rock-salt SrSe in Fm-3m (at 2 GPa) was studied in r2SCAN meta-GGA, where its melting temperature Tm equals 2896 K. Experimentally, SrSe (Fm-3m) at ambient pressure has a melting point of 1873 K (phase diagram).

Within PBE+D3(BJ), Ba3Sn2 in P43212 (-1% uniaxial strain along [001]) is found to have a directional harmonic mean hole mass ⟨1/mh*⟩⁻¹ of 0.780 mₑ.

rhombohedral AlInO₃ in #161 (uniaxially strained by -4.5% along [112̄0], zero transverse strain) was studied in DFT-LDA, where its frequency of the lowest Γ-point optical mode (negative values denote imaginary frequencies) equals 154.0 cm^-1.

triclinic Al₂TaNbN₄O₂ in #1 ((001)-plane biaxial strain: +2%) was studied in GGA-PBE, where its unit-cell edge length a equals 5.560 Å, its cell parameter along the b axis equals 5.950 Å, its lattice parameter c equals 5.752 Å, its crystal density equals 4.095 g/cm3, its mean NN distance equals 1.846 Å and its smallest first-neighbour distance of aluminum equals 1.777 Å.

Within GGA-PBE, Pb2SnTiO6 in Pmm2 (remark: doubtful: it includes the strain energy of another functional's geometry) is found to have an E_form of -1.8 eV atom⁻¹.

orthorhombic TaNi₃Cu₃Ga in #47 (-0.8% [100] uniaxial strain) was studied in PET-OMat-S (machine-learned potential), where its elastic strain energy equals 0.118 meV atom⁻¹ and its uniaxial stress (+ tensile, − compressive) equals -0.373 GPa.

wurtzite aluminium antimonide in #186 ((112̄0)-plane biaxial strain: -0.5%) was studied in HSE06@PBE, where its calculated direct gap Eg,dir equals 1.537 eV. In the lab, unstrained AlSb (F-43m) shows a smallest direct gap of 2.22 eV (300 K, optical).

cubic lithium zinc phosphide in #216 (in the unit cell of LiZnAs) was studied in vdW-DF-C09, where its K0 equals 44 GPa.

orthorhombic PtSn₄ in #68 ((001)-plane biaxial strain: +1.5%, cell clamped out of plane) was studied in PET-OMat-S (machine-learned potential), where its elastic strain energy equals 3.928 meV atom⁻¹ and its average in-plane stress (tensile positive) equals 1.661 GPa.

Within GW (G0W0@PBE), orthorhombic ordered Hf₀.₅Zr₀.₅O₂ in #65 is found to have a calculated direct gap Eg,dir of 5.210 eV.

orthorhombic HfMoO₅ in #31 (+1.2% [010] uniaxial strain) was studied in GGA-PBE, where its average electron effective mass equals 1.18 mₑ.

CsCl-type ruthenium monoaluminide (6 GPa) was studied in GGA-PBE, where its average DOS within approximately ±0.2 eV of the Fermi level equals 0.780 states/eV per atom and its average band velocity magnitude at EF equals 5.641 10⁵ m/s.

Within DFT-LDA, hexagonal titanium(III) nitride in #194 (in the unit cell of MoN) is found to have an average DOS within approximately ±0.4 eV of the Fermi level of 0.637 states/eV per atom.

Within r2SCAN meta-GGA, cubic CoNiAl in #216 (in the unit cell of CoCuAl) is found to have an average DOS within approximately ±0.2 eV of the Fermi level of 1.419 states/eV per atom, an average band velocity magnitude at EF of 2.134 10⁵ m/s, a spin polarization around the Fermi energy of -72.13 % and a highest spin moment of any atom of 1.878 μB.

Within GGA-PBEsol, rhombohedral TiCrC₂ in #166 is found to have an average DOS within approximately ±0.2 eV of the Fermi level of 0.479 states/eV per atom and an average band velocity magnitude at EF of 2.878 10⁵ m/s.

monoclinic Cd₂Si₂As₃I₃ in #8 was studied in GGA-PBEsol (remark: doubtful), where its average DOS within approximately ±0.2 eV of the Fermi level equals 0.205 states/eV per atom.